Computed values

| Crystal | Case | Theory | Remark | IIR per cell (in-plane, x + y) [km/mol] |
|---|---|---|---|---|
| α-cristobalite SiO2(101) surface with 4.9 single silanol groups per nm² | band of the O-H stretch of weakly hydrogen-bonded OH bonded to Si (the higher in wavenumber of 2 such; 2 modes per cell) at the reacting site before the step O-H* + Hf(NEt2)4 → O-Hf(NEt2)3* + HNEt2, 1.6 nm² cell | DFT (PBEsol) | not checked against measurements; rough, from few k-points | 790 |